First-principles data

ScMo6S8 (R-3) was studied in DFT (r2SCAN), where its states at the Fermi level per eV per atom of its element (Sc 3d) equals 0.21, its states at the Fermi level per eV per atom of its element (Mo 4d) equals 0.54 and its states at the Fermi level per eV per atom of its element (S 3p) equals 0.15.
GaPd6Sr2Si (C2/m, #12) was studied in DFT (r2SCAN), where its states at the Fermi level per eV per atom of its element (Sr 4d) equals 0.18, its states at the Fermi level per eV per atom of its element (Pd 4d) equals 0.16, its states at the Fermi level per eV per atom of its element (Ga 4s) equals 0.029, its states at the Fermi level per eV per atom of its element (Ga 4p) equals 0.43 and its states at the Fermi level per eV per atom of its element (Si 3p) equals 0.50.